freestanding (011)-oriented ZrO₂ thin film 8 cation layers thick, cut from the ferroelectric orthorhombic Pca2_1 phase, polar axis c, with 1 × (O replaced by 2 Cl) on each face per 38 Å² cell, faces named by its polarization as cut by r2SCAN+rVV10 (remark: not checked against measurements; the film left that phase as it relaxed, and what it became depends on the search) -> mean bond length of Cl bound to 1 cation (at the polarization's positive face) 2.38 Å, mean Bader charge of Cl bound to 1 cation (at the polarization's positive face) -0.64 e, average bond length d_avg of Cl coordinated to 2 metal atoms at the surface with positive polarization charge 2.72 angstrom, average q_Bader of Cl bound to 2 cations (P+ face) -0.71 e, average bond length d_avg of O coordinated to 3 metal atoms at the surface with positive polarization charge 2.09 angstrom, average q_Bader of O bound to 3 cations (P+ face) -1.29 e
substrate-free HfO₂ film 5 cation layers thick, cut parallel to the (111) plane of the monoclinic P21/c crystal, with 1 HCl taken up on each face per 49 Å² cell by r2SCAN+rVV10 (remark: not checked against measurements) -> mean cation–chlorine bond length for 1-fold coordinated surface chlorine 2.48 angstrom, average net Bader charge of Cl with 1 cation neighbor at the surface -0.68 e, mean cation–O bond length for 2-coordinate O at the surface 2.01 angstrom, mean Bader charge qB of μ_2-O at the surface -1.27 e, mean cation–O bond length for 3-coordinate O at the surface 2.12 angstrom, mean Bader charge qB of μ_3-O at the surface -1.31 e
freestanding (011)-oriented Hf₀.₅Zr₀.₅O₂ thin film 8 cation layers thick, cut from the ferroelectric orthorhombic Pca2_1 phase, polar axis c, Hf and Zr in alternate planes, with 1 × (O replaced by 2 Cl) on each face per 37 Å² cell, faces named by its polarization as cut by r2SCAN+rVV10 (remark: not checked against measurements; the film left that phase as it relaxed, and what it became depends on the search) -> mean bond length of Cl bound to 1 cation (at the polarization's positive face) 2.36 Å, mean Bader charge of Cl bound to 1 cation (at the polarization's positive face) -0.64 e, average bond length d_avg of Cl coordinated to 2 metal atoms at the surface with positive polarization charge 2.70 angstrom, average q_Bader of Cl bound to 2 cations (P+ face) -0.70 e, average bond length d_avg of O coordinated to 3 metal atoms at the surface with positive polarization charge 2.08 angstrom, average q_Bader of O bound to 3 cations (P+ face) -1.29 e